Simulation summary

Within PBEsol, Ca₆Bi₃Br₂Cl in #157 is found to have a formation energy of -1.34 eV per atom. PdFe in Pm-3m was studied in PBE (remark: not the ground state), where its density equals 9.507 g/cm³, its mean distance to the nearest neighbour equals 2.640 Å, its lattice constant a equals 3.049 Å and its mean distance from the Pd site to its 8 nearest neighbours equals 2.640 Å. Sc₂Ge₂Te₅ in #156 (P3m1 order with 14% unlike pairs) was studied in LDA (remark: doubtful: it includes the strain energy of another functional's geometry), where its energy relative to the P-3m1 order equals -8.738 meV/atom. BaSrFeBiO₆ in #216 (+3.6% biaxial strain in the (001) plane) was studied in MACE-MPA-0 (machine-learned potential) (remark: not the ground state), where its volume equals 15.0 Å³ per atom.